First-principles data

With transition-state theory on rev-vdW-DF2//r²SCAN+rVV10, we obtain for the reaction [C6H6N]* + HfCp2Cl2 → Cl* + [C6H6N]Hf(C5H5)2Cl* (HfCp2Cl2 = dichlorobis(cyclopentadienyl)hafnium) at a full inhibitor layer of aniline (bound by aniline → C6H6N* + ½ H2; 2.7 per nm²) on bare W(110) (1.48 nm² cell, gas at 10 Pa) (remark: not checked against measurements; an unconfirmed saddle; with estimated vibrations) a log10 of the rate constant of the reaction from the adsorbed state in s⁻¹ (250 °C) of -0.5.
With transition-state theory on rev-vdW-DF2//r²SCAN+rVV10, we obtain for the reaction O-[C5H10F3Si]* + Hf(NMe2)4 → O-Hf(NMe2)3* + [C5H10F3Si]NMe2 (Hf(NMe2)4 = tetrakis(dimethylamido)hafnium) at a full inhibitor layer of (dimethylamino)dimethyl(3,3,3-trifluoropropyl)silane (bound by SiMe2(C2H4CF3)(NMe2) + H* → SiC5H10F3* + C2H7N; 1.7 per nm²) on non-crystalline HfO2 with 6.7 surface OH groups per square nanometer (1.19 nm² cell, gas at 10 Pa) (remark: not checked against measurements; an unconfirmed saddle; one patch of a glass that a learned potential made; other bonds change too; with estimated vibrations) a log10 of the rate constant of the reaction from the adsorbed state in s⁻¹ (250 °C) of -6.0.
Calculations on the reaction RuO4 → RuO3* + O* at a full inhibitor layer of 1-hexyne (bound by BuCCH → C6H9* + ½ H2; 6.3 per nm²) on bare Ru(0001) (1.57 nm² cell, gas at 10 Pa) with transition-state theory on rev-vdW-DF2//r²SCAN+rVV10 (remark: not checked against measurements; a higher saddle may lie on the way; from a constrained structure, not a true saddle; the adsorbed precursor is ionized, so this holds only at about one per cell; the top may be a constrained point on the way into the layer; the top of the way in, as none of the reaction's own was located; with estimated vibrations) yield a log10 of the rate constant of the reaction from the adsorbed state in s⁻¹ (250 °C) of -17.6.
With transition-state theory on HSE06-D3(BJ)//r²SCAN+rVV10, we obtain for the reaction O-H* + WF6 → O-WF5* + HF at a full inhibitor layer of (dimethylamino)trimethylsilane (bound by SiMe3(NMe2) + H* → SiC3H9* + C2H7N; 2.7 per nm²) on non-crystalline Al2O3 with 7.2 surface OH groups per square nanometer (1.11 nm² cell, gas at 10 Pa) (remark: not checked against measurements; one patch of a glass that a learned potential made; the slab has a lower form; with estimated vibrations) a log10 of the rate constant of the reaction from the adsorbed state in s⁻¹ (400 °C) of -0.8.